Computed values

According to r²SCAN+D3(BJ), Bi2Te3 [R3m] has a ρ of 7.521 g/cm^3, a nearest-neighbor distance averaged over all atoms of 3.096 Å, a cell length a of 4.372 Å, a unit-cell edge length c of 32.04 Å and a min. NN distance for Bi of 3.051 Å. Experimentally, Bi2Te3 (R-3m) has a density of 7.7 g/cm³ (300 K).